Task: estimate the r2SCAN ΔSCF on r2SCAN+rVV10 geometries result for a C atom (bonded to 3 H and C) of intact adsorbed BuSH on bare TiN(100) (coverage 0.86 per nm²) (remark: its lab check passed, but had no case like this; the hole is probably overscreened in this small cell).
Answer: binding energy of the C 1s photoemission line (zero at the Fermi level, calibrated using one measured line) 286.30 eV

Q: What does HSE06 ΔSCF on r2SCAN+rVV10 geometries give for a C atom (in a molecule with no bond to the surface; bonded to 2 H and 2 C; one of 2 alike) of intact adsorbed BuOH on amorphous SiO₂ bearing 4.1 OH groups per square nanometer (coverage 0.69 × 10¹⁴ cm⁻²) (remark: its lab check passed, but had no case like this; one small patch, and a learned potential made the glass; the surface is metastable, as it has a lower form)?
A: The BE(C 1s) relative to E_vac of the surface prior to adsorption (single-line experimental calibration) is 289.72 eV.

Task: estimate the r2SCAN ΔSCF on r2SCAN+rVV10 geometries result for a C atom (in CO; bonded to O, and to 3 Rh of the surface) of the adsorbed product of the step W(CO)5* → W(CO)4* + CO* (earlier: W(CO)6 dissociates at its bond to CO) on clean (111) surface of rhodium (coverage 1.01 × 10¹⁴ cm⁻²) (remark: its lab check passed, but had no case like this; the product may have lower forms).
Answer: binding energy of the C 1s photoemission line (zero at the Fermi level, calibrated using one measured line) 285.23 eV

Task: estimate the r2SCAN ΔSCF on r2SCAN+rVV10 geometries result for a C atom (bonded to 3 H and Al; one of 2 alike) of intact adsorbed AlMe2Cl on a-Al₂O₃ (7.2 F/nm²) (coverage 0.90 × 10¹⁴ cm⁻²) (remark: its lab check passed, but had no case like this; one small patch, and a learned potential made the glass; the surface is metastable, as it has a lower form; a bond of the surface opens).
Answer: BE(C 1s) relative to E_vac of the surface prior to adsorption (single-line experimental calibration) 289.29 eV

Q: What does PBEsol ΔSCF on r2SCAN+rVV10 geometries give for a C atom (in C4H10Al; bonded to 3 H and C; C-C 1.53 Å) of reacted AlEt3 (split into C4H10Al (on O) and C2H5 (on Ga)) on pristine am-InGaZnO₄ surface (coverage 0.86 × 10¹⁴ cm⁻²) (remark: its lab check passed, but had no case like this; one small patch, and a learned potential made the glass; other products may be lower)?
A: The BE(C 1s) relative to E_vac of the surface prior to adsorption (single-line experimental calibration) is 289.58 eV.

Q: What does PBEsol ΔSCF on r2SCAN+rVV10 geometries give for a C atom (bonded to H, 2 C and Ru; one of 9 alike) of intact adsorbed RuCp2 on bare Si(100) slab with p(2×2) dimer buckling (coverage 0.85 × 10¹⁴ cm⁻²) (remark: its lab check passed, but had no case like this; partly dissociated, with a bond stretched by over 18%)?
A: The BE(C 1s) relative to E_vac of the surface prior to adsorption (single-line experimental calibration) is 290.05 eV.

Q: What does HSE06 ΔSCF on r2SCAN+rVV10 geometries give for a C atom (bonded to 3 H and C; one of 3 alike) of intact adsorbed GaEt3 on amorphous HfO₂ bearing 6.7 OH groups per square nanometer (coverage 0.84 × 10¹⁴ cm⁻²) (remark: its lab check passed, but had no case like this; one small patch, and a learned potential made the glass)?
A: The BE(C 1s) relative to E_vac of the surface prior to adsorption (single-line experimental calibration) is 288.83 eV.

Q: What does RPBE ΔSCF on r2SCAN+rVV10 geometries give for a C atom (bonded to H, 2 C and Al; one of 3 alike) of gaseous triisopropylaluminium (Al(iPr)3) (single molecule in vacuum) (remark: its lab check passed, but lacked some of these elements)?
A: The C 1s XPS binding energy on the vacuum scale with single-line experimental calibration is 289.29 eV and the C 1s binding energy shift relative to C bonded to 4 H in gas-phase CH₄ is -1.55 eV.

Q: What does PBEsol ΔSCF on r2SCAN+rVV10 geometries give for a C atom (in C4H11NSi; bonded to 3 H and N; C-N 1.51 Å) of reacted SiMe3(NMe2) (split into C4H11NSi (on N and Si), H (on N) and CH3 (on Si)) on clean β-Si₃N₄(0001) slab (coverage 0.67 × 10¹⁴ cm⁻²) (remark: its lab check passed, but had no case like this; the surface is metastable, as it has a lower form; other products may be lower)?
A: The BE(C 1s) relative to E_vac of the surface prior to adsorption (single-line experimental calibration) is 291.75 eV.

Q: What does r2SCAN ΔSCF on r2SCAN+rVV10 geometries give for a C atom (bonded to 2 H, N and C) of intact adsorbed BuNH2 on Ru(0001) surface with a 1/4 ML p(2×2) oxygen adlayer in hcp hollow sites (coverage 0.99 × 10¹⁴ cm⁻²) (remark: its lab check passed, but had no case like this)?
A: The binding energy of the C 1s photoemission line (zero at the Fermi level, calibrated using one measured line) is 285.61 eV.

Task: estimate the r2SCAN ΔSCF on r2SCAN+rVV10 geometries result for a C atom (in CH3; bonded to 3 H, and to Ir of the surface) of reacted ZnMe2 (split into CH3Zn (on Ir) and CH3 (on Ir)) on Ir(111)-(2×2)-O (θ = 1/4, fcc sites) (coverage 0.98 × 10¹⁴ cm⁻²) (remark: its lab check passed, but had no case like this; other products may be lower).
Answer: binding energy of the C 1s photoemission line (zero at the Fermi level, calibrated using one measured line) 282.43 eV

Task: estimate the PBEsol ΔSCF on r2SCAN+rVV10 geometries result for a C atom (bonded to 3 H and N; C-N 1.47 Å; one of 6 alike) of intact adsorbed Ti(NMe2)4 on bare RuAl(110) (coverage 1.00 per nm²) (remark: its lab check passed, but had no case like this).
Answer: binding energy of the C 1s photoemission line (zero at the Fermi level, calibrated using one measured line) 285.36 eV

Task: estimate the r2SCAN ΔSCF on r2SCAN+rVV10 geometries result for a C atom (in C4F5; bonded to 2 C, and to Co of the surface) of reacted hexafluorobutadiene (split into C4F5 (on Co and Si) and F (on Si)) on bare CoSi₂(111) slab whose topmost trilayer is Si–Co–Si (coverage 0.91 × 10¹⁴ cm⁻²) (remark: its lab check passed, but had no case like this; other products may be lower).
Answer: binding energy of the C 1s photoemission line (zero at the Fermi level, calibrated using one measured line) 283.08 eV

Task: estimate the r2SCAN ΔSCF on r2SCAN+rVV10 geometries result for a C atom (in C4H12N, which has no bond to the surface; bonded to 2 H, N and C) of reacted BuNH2 (turned into C4H12N (with H from the slab, with no bond to the surface)) on hydroxylated anatase TiO₂(001) surface (4.7 terminal OH/nm²) (coverage 0.78 × 10¹⁴ cm⁻²) (remark: the real surface's full reconstruction is left out; other products may be lower).
Answer: BE(C 1s) relative to E_vac of the surface prior to adsorption (single-line experimental calibration) 292.21 eV

Task: estimate the r2SCAN ΔSCF on r2SCAN+rVV10 geometries result for a C atom (in C3H9Si; bonded to 3 H and Si; one of 3 alike) of reacted SiHMe3 (split into C3H9Si (on O) and H (on Mo)) on (110) surface of molybdenum with a 2×1 superstructure of oxygen in threefold hollows at half-monolayer coverage (coverage 0.89 × 10¹⁴ cm⁻²) (remark: its lab check passed, but had no case like this; other products may be lower).
Answer: binding energy of the C 1s photoemission line (zero at the Fermi level, calibrated using one measured line) 284.10 eV

Task: estimate the RPBE ΔSCF on r2SCAN+rVV10 geometries result for a C atom (bonded to H, 2 C and Sn) of gaseous tris(dimethylamido)(isopropyl)tin (Sn(iPr)(NMe2)3) (single molecule in vacuum).
Answer: C 1s XPS binding energy on the vacuum scale with single-line experimental calibration 289.89 eV and C 1s binding energy shift relative to C bonded to 4 H in gas-phase CH₄ -0.95 eV

Task: estimate the RPBE ΔSCF on r2SCAN+rVV10 geometries result for a C atom (bonded to 2 O and C, and to W of the surface) of intact adsorbed EtCOOH on clean (110) surface of tungsten (coverage 0.88 × 10¹⁴ cm⁻²) (remark: its lab check passed, but had no case like this).
Answer: binding energy of the C 1s photoemission line (zero at the Fermi level, calibrated using one measured line) 286.43 eV

Task: estimate the HSE06 ΔSCF result for an added C atom (bonded to 3 H at 1.08 to 1.09 Å and 1 Si at 1.86 Å; 0.3 Å into the amorphous SiO2 from the Si/SiO2 interface at the channel's upper face) at a Si dangling bond (backed by two Si and one O) with added CH3 (charge 0; 0.2 Å into the amorphous SiO2 from the Si/SiO2 interface at the channel's upper face) in a stack of Si(001)/SiO₂/HfO₂ stack (remark: atoms' shifts narrowly missed their lab check; one small model of the interface).
Answer: XPS binding energy of C 1s from the silicon valence-band edge, calibrated to a single measured peak 283.04 eV